Li2Mg3Te4 (P-42m) by HSEsol → magnetic moment per atom 0.00 Bohr magnetons per atom
CrNiAs (P-62m), no spin by DFT (PBE) → shear modulus G 74 GPa, modulus of elasticity in tension 197 GPa